First-principles data

When orthorhombic Ni2Pd2CoMnFe2 [Pmmm, orthorhombic] (1 + 1 superlattice) is calculated with LDA, the calculated energy gap is 0.00 eV.
When tetragonal CoRhCrMn [P4/mmm, tetragonal] (2 + 2 superlattice) is calculated with LDA, the calculated energy gap is 0.00 eV.
When a sheet of MoTe2 (two layers, turned 180°, Te over a hollow) is calculated with MS2, the ionization energy is 5.02 eV.
When tetragonal Al2AsPS4Se4 [P-4, tetragonal] (2 + 2 superlattice) is calculated with PBE+rVV10L, the directionally averaged hole effective mass (harmonic mean) is 0.888 mₑ.